We ran r²SCAN on Ga<sub>3</sub>AsS<sub>3</sub> in Cm and found that its single-crystal elastic constant C11 is 94.3 GPa, its single-crystal elastic constant C12 is 10.8 GPa, its single-crystal elastic constant C13 is 19.7 GPa, its single-crystal elastic constant C22 is 116 GPa, its single-crystal elastic constant C23 is 27.1 GPa and its single-crystal elastic constant C33 is 88.0 GPa.
We ran r²SCAN on Ag<sub>3</sub>WO<sub>3</sub>F<sub>3</sub> in R3 and found that its single-crystal elastic constant C15 is -2.9 GPa.